With r2SCAN, we obtain for Na<sub>2</sub>CdH<sub>4</sub> (#40) a crystal density of 2.70 g cm⁻³ and an atomization energy per atom of 1.92 eV atom⁻¹. Calculations on TmS<sub>2</sub> (#14) with r2SCAN yield a volume per atom of 19.4 Å^3/atom. With r2SCAN, we obtain for Os<sub>6</sub>Be<sub>4</sub>Si<sub>5</sub> (#69) a calculated band-gap energy of 0.00 eV. With r2SCAN, we obtain for Ca2PtRhO6 (P21/c) a largest atomic magnetic moment of 0.47 μB, a μ<sub>0M</sub> of 0.00 T and a magnetic energy difference ΔE = E<sub>other</sub> − E<sub>FM</sub> (lowest-energy other order) of -8.5 meV per magnetic atom.